crystal & space group & theory & remark & formation enthalpy [eV per atom] \\
\hline
RuPt2PdSi4 & Pm, monoclinic & LAK & doubtful: it includes the strain energy of another functional's geometry & -0.6 \\
NbPt2Ni & I4/mmm & r²SCAN & - & -0.6 \\
ZnInPS & R3m & MACE-MPA-0+D3(BJ) (machine-learned potential) & - & -0.5 \\
MnCo6 & C2/m & GGA-PBEsol & doubtful & 0.1 \\
Fe3TlCd2 & P4/mmm, tetragonal & SevenNet-l3i5 (machine-learned potential) & - & 0.5 \\
MgCd3Se3Te & Pmm2 & MACE-MPA-0 (machine-learned potential) & - & -0.6 \\
Mn2Co4GeSb & P4/mmm, tetragonal & r²SCAN-L & doubtful: it includes the strain energy of another functional's geometry & -0.2 \\
Ti5SnSi2 & I4/mcm & HSE06 & doubtful: it includes the strain energy of another functional's geometry & -0.6 \\
Bi3O4Cl & P4/mmm, tetragonal & AM05 & - & -1.2 \\
Ag4Zn2SiGeSe4Te4 & C2, monoclinic & r²SCAN & - & -0.3 \\
Ti8CoPd3 & P4/mmm, tetragonal & MACE-MPA-0 (machine-learned potential) & - & -0.4 \\
ZrAgAl & P-62m, hexagonal & LDA & - & -0.3 \\